Calculated properties

[B3PW91] HgPbSTe [R3m]: calculated band gap = 0.83 eV
[PBE0] CdZnTiSe4 [I-4]: calculated smallest direct gap = 3.204 eV
[DFT (r2SCAN)] HfV8Mo2W [P3m1], at 5 GPa: change in volume = -2.224 %
[DFT (r2SCAN)] Ir2NiCuAl6 [Amm2], P = 10 GPa: lattice constant a = 4.325 Å, lattice constant b = 4.327 Å, lattice constant c = 13.72 Å, density = 8.648 g/cm³, mean distance to the nearest neighbour = 2.506 Å, shortest distance from Ni to its first shell of neighbours = 2.465 Å
[hybrid DFT (HSE06)] TiSi2-type RuAl2, uniaxially strained by +1.2% along [010]: volume = 13.7 Å³ per atom
[hybrid DFT (HSE06)] rock-salt potassium bromide, +3% axial strain along [111] at fixed cross-section: calculated smallest direct gap = 5.436 eV [lab value: unstrained KBr (Fm-3m): band gap = 7.6 eV]
[DFT (PBEsol)] hcp cadmium metal [P63/mmc] (remark: doubtful: it relaxed to a cell whose proportions differ from the given one's by over 8%): density of states within about 0.2 eV of the Fermi level = 0.283 states/eV per atom, mean Fermi velocity = 11.83 10⁵ m/s
[DFT (PBEsol)] ZrVW [Imma], uniaxially strained by +2.4% along [001]: density of states within about 0.2 eV of the Fermi level = 1.165 states/eV per atom, energy relative to the unstrained cell = 3.656 meV/atom, uniaxial stress, positive in tension = 3.038 GPa
[r²SCAN+rVV10] C4H8N2S2 [C2/c], P = 4 GPa: calculated band gap = 3.59 eV
[MACE-MPA-0 (machine-learned potential)] CaCdPH [P63mc]: lowest optical phonon at the zone centre (negative if imaginary) = 66.22 cm⁻¹
[DFT-LDA] alpha-cristobalite germanium oxide, uniaxially strained by -1.6% along [110]: mean electron mass = 0.43 electron masses
[DFT (PBEsol)] MgPb2ZnS4 [I-4], P = 4 GPa: hole mass (harmonic mean over directions) = 1.219 m_e
[DFT (r2SCAN)] SrCa2Tl4O9 [R32]: calculated band gap = 0.52 eV
[revTPSS] HgZn5S5Se [P3m1]: energy of formation = -0.58 eV per atom
[SOGGA] Mo3AlC2 MAX phase: density of states within about 0.4 eV of the Fermi level = 0.694 states/eV per atom
[DFT (PBEsol)] Cs4Ag2PAs [Amm2], (100) biaxial strain, ε = +0.8% (remark: doubtful): mean electron mass = 0.36 electron masses
[HLE17] Rb4KNaAs2 [P-6m2]: calculated band gap = 0.48 eV
[DFT (r2SCAN)] LiLa2AuO2Se2 [P-4m2]: mean electron mass = 0.29 electron masses
[DFT (r2SCAN)] Co3Ga2In2 [R-3m], (10-10) biaxial strain, ε = -0.75%: calculated band gap = 0.00 eV
[HSE06@PBE] caesium lead iodide (CsPbI3) [Cmcm]: calculated smallest direct gap = 3.045 eV
[PBEsol+SOC] TaTi2S2Se4 [Cm]: density of states within about 0.2 eV of the Fermi level = 0.454 states/eV per atom
[SevenNet-l3i5 (machine-learned potential)] Sc2VAlO6 [R3] (remark: without LO-TO splitting): top optical phonon = 620 cm⁻¹
[AM05] Ni3CuAl4 [Pmmm]: energy of formation = -0.58 eV per atom
[PET-OMAD-S (machine-learned potential)] AgZnIn2 [R-3m]: elastic constant C44 = 25.88 GPa, Poisson's ratio (Hill average) = 0.368, longitudinal speed of sound in a polycrystal = 3.198 km/s, transverse speed of sound in a polycrystal = 1.460 km/s, elastic Debye temperature = 180.4 K